The etch step *AsH + HCl(g) → Cl (on 1 In) + *AsH-H (HCl splitting its H-Cl bond; once the site has reacted with 1 HCl) on In0.5Ga0.5As(110) (clean surface) (in-plane cell area of 1.46 nm²) was studied in r²SCAN+rVV10 (remark: the alloy is an ordered stand-in), where its change in the cell's outward dipole (at the transition state, from the surface before the step) equals -0.21 e Å and its change in the cell's outward dipole (with the products adsorbed, from the surface before the step) equals -0.24 e Å.